Q: What does r2SCAN with HSE06 band edges give for substitutional palladium on the lithium site in rhombohedral LiNbO3 [R3c, No. 161] (remark: less sure for a partly filled d or f shell; the host's gap is unsure)?
A: The (3+/1+) level relative to the valence band maximum is 2.61 eV, the (3+/1+) level's depth below the conduction band minimum is 2.42 eV, the (1+/1−) level relative to the valence band maximum is 3.51 eV and the (1+/1−) level's depth below the conduction band minimum is 1.52 eV.

Q: What does r2SCAN+rVV10 give for the etch step *Zr + *NH2 + HF(g) → *Zr-F + NH3(g) (HF turning NH2 into NH3; once the site has reacted with 2 HF) on (100)-oriented ZrN with a clean surface (surface unit cell of 1.36 nm²)?
A: The Zr-F distance of the newly formed bond in the product is 1.94 Å.

Task: estimate the CCSD(T) with measured sublimation enthalpies and rev-vdW-DF2's formation energy of the solid result for the reaction MoBr4(g) + Si3H8(g) → MoSi2(s) + SiBr4(g) + 4 H2(g).
Answer: enthalpy change of the reaction at 298 K -5.36 eV

Q: What does r2SCAN on r2SCAN+rVV10 geometries give for a surface Pd atom (bonded to 9 Pd, and to O of the adsorbate; level with the adsorbate-free surface's top heavy atom) beside intact adsorbed hexafluoroacetylacetone (enol) on uncovered (111) face of palladium (at a coverage of 0.95/nm²)?
A: The Bader charge on Pd in the ground state is 0.14 e and the Bader charge on core-ionised Pd, counting the hole's positive charge is 0.28 e.

Q: What does HSE06 give for substitutional fluorine on the oxygen site neighboring substitutional lanthanum on the zirconium site in monoclinic ZrO2 (charge +1, spin 1/2, on the O site with 3 Zr at a mean 2.09 Å, about C1 symmetry, nucleus: Zr with 7 O at 2.03 to 2.32 Å, 3.95 Å from the atom with the most spin) (remark: a lower, rearranged state exists; the isotropic part lacks core polarization)?
A: The ⁹¹Zr anisotropic hyperfine coupling constant b (A∥ = a + 2b) is -3.83 MHz.

Task: estimate the r2SCAN on HSE06 geometries result for substitutional titanium on the aluminum site neighboring substitutional zinc on the aluminum site in wurtzite AlN (charge +1, spin 1/2, about Cs symmetry, nucleus: N with 4 Al at 1.89 to 1.90 Å, 2.93 Å from the atom with the most spin, mean of 2 alike).
Answer: quadrupolar coupling constant CQ for nitrogen-14 0.30 MHz and N↑ − N↓ in the atom's Voronoi cell 0.047 electrons

Q: What does r2SCAN+rVV10 give for the reaction 1/2 F2(g) → F(surface) on initially bare Rh(111), after adsorbing 12.1 F per nm² (0.75 nm² cell) (remark: this method missed its lab check; a rebuilt layer, which a real surface needn't reach; r2SCAN+rVV10's magnetism here may be an artefact)?
A: The average reaction energy from zero to this coverage is -2.59 eV and the mean ΔE_rxn from 8.0 nm⁻² up to this coverage is -2.33 eV.

Task: estimate the HSE06 result for substitutional lanthanum on the zirconium site neighboring substitutional nitrogen on the oxygen site in ZrSiO4 [I41/amd, No. 141] (charge +1, spin 1/2, about C1 symmetry, nucleus: O with 1 N at 1.37 Å, 1 Si at 1.75 Å and 1 Zr at 2.28 Å, 1.37 Å from the atom with the most spin) (remark: a lower, rearranged state exists).
Answer: atomic p spin population ρp (PAW sphere) 0.109 electrons

Task: estimate the transition-state theory on HSE06-D3(BJ)//r2SCAN+rVV10 with a ωB97M-V cluster correction result for the reaction O-BCl(OH)* + H2O → O-B(OH)2* + HCl (co-reactant's ligand exchange; following O-H* + BCl3 → O-BCl2* + HCl and then O-BCl2* + H2O → O-BCl(OH)* + HCl; the grafted B is bonded to one O of the surface) on SiO2(101) (α-cristobalite, 4.9 single silanols/nm²) (1.63 nm² surface cell) (remark: r2SCAN+rVV10 missed its lab check on barriers).
Answer: base-10 logarithm of the forward reaction rate (s⁻¹ per vacant site) for the gaseous reactant at 1 Torr and 100 °C 3.6, base-10 logarithm of the forward reaction rate (s⁻¹ per vacant site) for the gaseous reactant at 1 Torr and 200 °C 3.1, base-10 logarithm of the forward reaction rate (s⁻¹ per vacant site) for the gaseous reactant at 1 Torr and 300 °C 2.8, base-10 logarithm of the forward reaction rate (s⁻¹ per vacant site) for the gaseous reactant at 1 Torr and 400 °C 2.6, log10(k/s⁻¹) from the adsorbed state at 100 °C 5.6 and log10(k/s⁻¹) from the adsorbed state at 200 °C 7.0

Task: estimate the r²SCAN result for the 19 O atoms (those within 4 Å of the defect) at an O vacancy with one H 2.9 Å away (charge -1; as H on metal; the missing O was bonded to 1 In and 2 Ga; the metals nearest to the vacant site are Ga at 1.4 Å, Ga at 1.6 Å, In at 2.2 Å, Ga at 2.8 Å and Ga at 3.5 Å) in amorphous In-Ga-Zn oxide (In:Ga:Zn = 2:3:1) (remark: not checked against measurements; a learned potential made the glass; metals trap two of the electrons, and in HSE06 such forms are almost never as stable as charge +1; without the cell's charged background, about 0.2 eV higher per unit of positive charge).
Answer: mean initial-state O 1s core-level shift (CLS) in binding energy vs. the same atoms without the defect -0.16 eV

Task: estimate the r2SCAN + harmonic transition-state theory on rescaled RPBE geometries and vibrations result for P migration by the interstitial mechanism in Co [Fm-3m] (ferromagnetic) (remark: not checked against measurements; this functional tends to overestimate metals' moments; most of the impurity would be trapped at vacancies, so a measured diffusivity would be lower).
Answer: log₁₀[D(100 °C)/(m² s⁻¹)] -17.8, log₁₀[D(400 °C)/(m² s⁻¹)] -12.8, log₁₀[D(800 °C)/(m² s⁻¹)] -10.4, diffusion Ea (local Arrhenius slope, 400 °C) 0.85 eV and log10 of the diffusion pre-exponential factor D0 (m²/s) at 400 °C -6.4

Q: What does r2SCAN+rVV10 with PBEsol's Born charges and ε∞ give for perovskite BaTiO3 where K substitutes for 4 Ba and Ta substitutes for 4 Ti, per 8 formula units (one SQS, stress-free, space group Cc, pseudocubic axes a ≤ b ≤ c, single domain at 0 K and fixed strain) (remark: this method missed its lab check; the cell is polar, so this may be a frozen ferroelectric's response)?
A: The average static permittivity ⟨εs⟩ is 79.7, the a-axis static dielectric constant is 104, the static dielectric constant along b is 67.3 and the static dielectric tensor component εcc is 67.3.

Task: estimate the HISS result for a near-interfacial C_i defect in the Al2O3-on-4H-SiC(0001) structure (0.5 Å deep in amorphous Al2O3, counted from interface 2 (C face (000-1) of 4H-SiC), coordinated by 1 C and 3 Si at charge +2, by 2 Al, 1 C and 1 Si at charge -4) (remark: one site in one model; a metastable level in HSE06; includes a wider rearrangement of the stack; involves a charge that breaks a bond of the interface's own; not converged with the cell's size; the same calculation in HSE06 missed its lab check).
Answer: Et − Ev (0/-1), 4H-SiC 2.29 eV and Et − Ev (-1/-2), 4H-SiC 1.39 eV

Task: estimate the DD-PBE0 on HSE06 geometries result for substitutional osmium on the gallium site in monoclinic Ga2O3 (charge +2, spin 3/2, on the Ga site with 6 O at a mean 2.00 Å, about Cs symmetry, nucleus: Ga with 6 O at 1.90 to 2.19 Å, 3.14 Å from the atom with the most spin, mean of 2 alike) (remark: the isotropic part lacks core polarization).
Answer: ⁶⁹Ga isotropic hyperfine coupling 28.5 MHz and ⁶⁹Ga anisotropic hyperfine parameter b (A∥ = a + 2b) 1.64 MHz

Q: What does optB86b-vdW on r2SCAN geometries give for platinum diffusion via vacancies in W2C [P-31m, No. 162] (substituting for W, as a complex with a vacant W site) (remark: not checked against measurements; activation energies built on it missed their lab check)?
A: The migration barrier in all three dimensions is 2.86 eV.

Q: What does PBEsol give for wz-GaN with a cation-site Gd concentration of 33.3% (0% biaxially strained (0001) film, disorder represented by a single Ga32Gd16N48 SQS, concerted polarization flip through the flat-layered hexagonal structure)?
A: The switched charge density along c divided by two (Ps) is 107.5 μC/cm².

Q: What does HSE06 ΔSCF on r2SCAN geometries give for an oxygen–yttrium divacancy in cubic Y2O3 (charge -3, on the Y site with 6 O at 2.28 Å, atom: O with 3 Y at 2.13 to 2.24 Å, 2.6 Å from the defect) (remark: such values missed their lab check)?
A: The change in oxygen 1s binding energy from its perfect-crystal value is -1.59 eV.

Task: estimate the LC-ωPBE-D3(BJ)/SMD//B3LYP-D4 result for Ti–N bond cleavage in TiF3-NHTi(OH)3 (a cluster model of an oxidized titanium nitride surface) by HF in aqueous solution (plus 3 explicit H2O, etchant conc. 1 M, route beginning with attachment of the incoming group to the metal) (remark: this method missed its lab check; includes the metal's uptake of water; the metal may hold too few waters; forms with a further bridge, which can be much lower, were left out).
Answer: complexation free energy at 25 °C (reactant complex minus separated reactants) -80.6 kJ mol⁻¹, Gibbs free energy difference ΔG at 25 °C of transition state 1 (Ti-F formation accompanied by H transfer) with respect to the sum of the isolated reactants -54.3 kJ mol⁻¹, ΔG of the intermediate vs. separated reactants (bond intact, new ligand other than H2O on the metal, 25 °C) -107.6 kJ mol⁻¹, ΔG_TS2 relative to the free reactants (Ti-N breaking, T = 25 °C) -69.4 kJ mol⁻¹ and Gibbs energy ΔG of the post-reactive complex relative to the reactants at infinite separation (25 °C) -157.5 kJ mol⁻¹

Task: estimate the r²SCAN result for thulium-doped Hf0.5Zr0.5O2 in the polar Pca2_1 phase, Tm on 12.5% of cation sites with compensating V_O on 3.12% of O sites (σ = 0, one Hf14Zr14Tm4O62 SQS supercell, coherent polarization reversal with polar/spacer layer exchange) (remark: not checked against measurements).
Answer: energy barrier for polarization reversal 38.4 meV per formula unit, energy of the polarization-reversed state with respect to the starting state, for a fixed dopant arrangement 36.5 meV per formula unit and switched charge density along c divided by two (Ps) 39.3 μC/cm²

Q: What does r2SCAN+rVV10 give for the previously adsorbate-free (110) face of rutile-structure GeO2 in which 2 bromine atoms take the place of each of 1.9 oxygen atoms per nm² (surface unit cell of 1.07 nm²) (remark: from a provisional projection; sensitive to the slab's thickness)?
A: The ⟨ICOHP⟩ of Br–Ge bonds, added Br bound to 1 Ge is -5.92 eV and the ICOBI bond index of the Br–Ge bonds, averaged over added Br with Ge coordination number 1 is 0.83.

Q: What does PBEsol on HSE06 geometries give for Ca on Al's site next to Cl on O's site in α-Al2O3 [R-3c] (charge +1, spin 1/2, about C1 symmetry, nucleus: Al with 6 O at 1.85 to 1.97 Å, 1.87 Å from the atom with the most spin) (remark: the isotropic part lacks core polarization)?
A: The isotropic hyperfine parameter a for ²⁷Al is -10.1 MHz and the ²⁷Al dipolar hyperfine coupling b (A∥ = a_iso + 2b) is 0.64 MHz.

Task: estimate the HSE06 on r2SCAN geometries result for a Ga atom (bonded to 4 O at 1.81 to 1.87 Å) (the 2nd highest in coupling of 4 such) in Ga-Zn-O in the amorphous phase (Ga:Zn at. ratio 2:1) (defect-free, melt-quenched sample 6) (remark: such values missed their lab check; a learned potential made the glass).
Answer: ⁷¹Ga quadrupolar coupling constant C_Q -14.0 MHz

Task: estimate the ωB97M-V//r2SCAN+rVV10 result for the ligand transfer F* + HBr → Br* + HF, which hands Br to a top Al atom (originally bonded to 6 F) on α-AlF3(01-12) at its sixfold site (1.92 nm² cell) (remark: not checked against measurements).
Answer: adsorption energy of the unreacted molecule (negative = exothermic) -0.85 eV, ΔEr from isolated reactants to desorbed products 0.33 eV, final-state energy before desorption, relative to the separated reactants -1.11 eV and E_des of the gaseous product 1.44 eV

Task: estimate the r²SCAN result for substitutional nitrogen on the oxygen site in rock-salt MgO (μ_tot(q = +1) = 2 μB, μ_tot(q = 0) = 1 μB) (remark: such values missed their lab check).
Answer: effective mode energy in charge state +1, one-dimensional +1/0 configuration coordinate 52 meV, energy released on relaxing charge state 0 from the equilibrium geometry of charge state +1 to its own 1.04 eV, Huang–Rhys factor on the q = 0 potential energy surface, starting from the q = +1 structure 15, effective mode energy in charge state 0, one-dimensional +1/0 configuration coordinate 60 meV and emission FWHM at 0 K for electron capture in charge state +1 0.65 eV

Q: What does HSE06 give for substitutional aluminum on the silicon site neighboring substitutional magnesium on the silicon site in 4H-SiC (ground-state structure at each charge state q) (remark: the spin is unsure; not checked against measurements)?
A: The lowest principal value of the force dipole tensor at defect charge q = 0 (positive when it dilates the crystal) is 14.3 eV, the P2 (q = 0), elastic dipole tensor eigenvalue with P1 ≤ P2 ≤ P3 (positive for expansion) is 15.9 eV and the largest principal value of the elastic dipole tensor in charge state 0 (positive for lattice expansion) is 18.2 eV.

Task: estimate the HISS result for H_i near the o-HfO2(100)/a-SiO2 interface (orthorhombic HfO2, 4.0 Å from interface 2, O CN = 1 at q = +1, Hf CN = 3 at q = -2) (remark: one site in one model; one charge is only metastable; its depth differs with its charge; the same calculation in HSE06 missed its lab check).
Answer: trap energy above the o-HfO2 valence band maximum, -1/-2 transition 7.00 eV

Q: What does PBEsol on HSE06 geometries give for a gallium antisite on the arsenic site neighboring substitutional nitrogen on the arsenic site in zinc-blende GaAs (charge 0, spin 1, about Cs symmetry, nucleus: As with 4 Ga at 2.44 to 2.56 Å, 3.81 Å from the atom with the most spin, mean of 2 alike) (remark: the ground state is unsure; the isotropic part lacks core polarization; in a test radical the isotropic part was over 25% off the all-electron value)?
A: The ⁷⁵As isotropic hyperfine coupling constant a_iso is 24.3 MHz and the axial hyperfine interaction parameter b for ⁷⁵As (where A∥ = a + 2b) is 6.33 MHz.

Task: estimate the PW6B95-D3(BJ)//ωB97X-D3(BJ) result for the reactant complex of the gas-phase protolysis Ru(acac)2(CO)2 + CH3CH(CH3)OH → Ru(CH3CH(CH3)O)(acac)(CO)2 + Hacac (singlet; Hacac: acetylacetone (enol), acac: acetylacetonate) (remark: not checked against measurements).
Answer: relative enthalpy at 298 K (vs. separated reactants) -31.3 kJ mol⁻¹

Q: What does rev-vdW-DF2 give for the band of the antisymmetric C-H stretch of CH3 bonded to C (6 modes per cell) at the reacting site before the step O-SiH2(NHtBu)* + H2O → O-SiH2(OH)* + tBuNH2 (earlier: SiH2(NHtBu)2 binds at O-H and loses NHtBu as tBuNH2) on amorphous InGaZnO4 with 6.9 OH/nm² (1.2 nm² supercell) (remark: such values missed their lab check in r2SCAN+rVV10; one small patch, and a learned potential made the glass)?
A: The ω_harm (intensity-weighted mean) is 3000 1/cm.

Q: What does r2SCAN+rVV10 give for the etch step (*GeCl)(*Si)2SiCl + HCl(g) → (*GeCl)(*Si)SiCl2 + *SiH (HCl breaking the Si-Si back bond) on Si0.5Ge0.5(100)-(2×1), with one Cl on each dimer atom (at the Si that starts bonded to Cl at 2.05, Si at 2.34, Si at 2.36 and Ge at 2.47 Å, whose 2.36 Å bond breaks, 1.22 nm² cell) (remark: its k-points omit Γ, so the gap may be too wide; one random arrangement of the alloy)?
A: The slab valence band maximum (VBM) including surface states, relative to vacuum, before reaction is -6.30 eV and the LUMO level of the slab before the etch step (E_vac = 0) is -4.82 eV.

Q: What does binary-encounter-Bethe (BEB) theory on Hartree-Fock orbitals with an ωB97M-V threshold give for gaseous Nb(iPr)F4 (name: tetrafluoro(isopropyl)niobium) (remark: not checked against measurements)?
A: The total cross section for ionization by electron impact at 100 eV is 14.2 Å², the total cross section for ionization by electron impact at 200 eV is 12.5 Å², the total cross section for ionization by electron impact at 500 eV is 7.92 Å² and the total cross section for ionization by electron impact at 1000 eV is 4.97 Å².

Q: What does rev-vdW-DF2 give for the transition state for N diffusion into Mo(111) (the least strongly bound of 5.8 N/nm² adsorbed atoms (3 per cell), the others staying on the surface, on the path between its preferred site in the top 2.15 Å and its preferred site 2.15 to 4.3 Å below the surface)?
A: The N height above the topmost atoms of the clean surface is -3.69 Å, the shortest N–Mo distance is 1.95 Å, the nearest-neighbor N–N distance between this atom and the rest of the layer is 4.49 Å and the partial charge on N from Bader analysis is -1.34 e.